DFT results

- WPt2Cu (space group Pmmm), on the lattice of WRh2Cu: GGA-PBEsol average DOS within approximately ±0.2 eV of the Fermi level 0.739 states/eV per atom, ⟨vF⟩ 3.999 10⁵ m/s, direction-averaged ωp 5.728 eV, direction-averaged resistivity scaling figure of merit (ρ0λ) 8.209 10⁻¹⁶ Ω m²
- TlMg (space group Pm-3m), on the lattice of LiTl: GGA-PBEsol average DOS within approximately ±0.2 eV of the Fermi level 0.301 states/eV per atom, ⟨vF⟩ 16.77 10⁵ m/s
- TaMo5 (space group Cmmm), +2% biaxial strain in the (001) plane, other dimensions held: AM05 average DOS within approximately ±0.2 eV of the Fermi level 0.524 states/eV per atom
- InMn (space group Pm-3m): WC (remark: not the ground state) average DOS within approximately ±0.2 eV of the Fermi level 0.887 states/eV per atom, ⟨vF⟩ 3.410 10⁵ m/s, spin polarization near EF -65.48 %, highest spin moment of any atom 3.286 μ_B
- In4BSb5 (space group Imm2), +1% biaxial strain in the (001) plane, other dimensions held: r2SCAN meta-GGA average DOS within approximately ±0.2 eV of the Fermi level 0.032 states/eV per atom, energy relative to the unstrained structure 2.081 meV/atom, direction-averaged in-plane stress σip (positive for tension) 1.043 GPa
- Al6CuSi2 (space group P-62m): rVV10 average DOS within approximately ±0.2 eV of the Fermi level 0.362 states/eV per atom
- InLa3Ag2 (space group P4/mmm): DFT-LDA (remark: doubtful: the average over energy may be far from the value at the Fermi level itself, and can even change the other way) average DOS within approximately ±0.2 eV of the Fermi level 1.097 states/eV per atom
- HfTiCu (space group P4/nmm): HSE06 hybrid DFT average DOS within approximately ±0.2 eV of the Fermi level 0.371 states/eV per atom, Voigt–Reuss–Hill shear modulus 59.86 GPa, Young's modulus (Voigt–Reuss–Hill average) 154.7 GPa, elastic modulus C11 207.9 GPa, elastic modulus C12 75.70 GPa, elastic modulus C13 94.73 GPa
- Al3PdZr2 (space group R-3m): PBEsol+SOC average DOS within approximately ±0.2 eV of the Fermi level 0.991 states/eV per atom
- Ca2NiPdIn4 (space group Amm2): GGA-PBEsol average DOS within approximately ±0.2 eV of the Fermi level 0.424 states/eV per atom, Voigt–Reuss–Hill shear modulus 32.78 GPa, Young's modulus (Voigt–Reuss–Hill average) 84.58 GPa, Poisson's ratio νH in the Hill approximation 0.290, polycrystalline longitudinal sound velocity 4.033 km s⁻¹, isotropic aggregate VS 2.193 km s⁻¹
- Ni2W (space group Immm): HISS average DOS within approximately ±0.2 eV of the Fermi level 0.364 states/eV per atom, ⟨vF⟩ 6.735 10⁵ m/s, Voigt–Reuss–Hill shear modulus 123.5 GPa, Young's modulus (Voigt–Reuss–Hill average) 325.4 GPa, Poisson's ratio νH in the Hill approximation 0.317, polycrystalline longitudinal sound velocity 5.729 km s⁻¹
- Sn2CuAu2Ni (space group Immm), +0.75% uniaxial strain along [001]: OFR2 average DOS within approximately ±0.2 eV of the Fermi level 0.435 states/eV per atom
- ordered Au2Sn0.5Si0.5Bi2 (space group Pm), +0.75% biaxial strain in the (001) plane: HSE06 hybrid DFT average DOS within approximately ±0.2 eV of the Fermi level 0.306 states/eV per atom, energy relative to the unstrained structure 0.644 meV/atom, direction-averaged in-plane stress σip (positive for tension) 0.426 GPa
- InB3As4 (space group R3m), at 10 GPa: PBEsol+SOC average DOS within approximately ±0.2 eV of the Fermi level 0.201 states/eV per atom
- SrZn (space group Cmcm): r2SCAN meta-GGA average DOS within approximately ±0.2 eV of the Fermi level 0.881 states/eV per atom, ⟨vF⟩ 4.014 10⁵ m/s, direction-averaged ωp 4.462 eV, direction-averaged resistivity scaling figure of merit (ρ0λ) 13.19 10⁻¹⁶ Ω m²
- In3O4I (space group P4/mmm), on the lattice of Bi3O4I: DFT-LDA average DOS within approximately ±0.2 eV of the Fermi level 0.116 states/eV per atom